α-AlF3(11-20), reaction AlI2* + F* + SiI4(g) → AlI3* + SiFI3(g) at a top Al atom (originally bonded to 5 F), 1.39 nm² cell
functional: r²SCAN+rVV10
remark: not checked against measurements; a state may be metastable
ligand-uptake reaction energy: 0.73 eV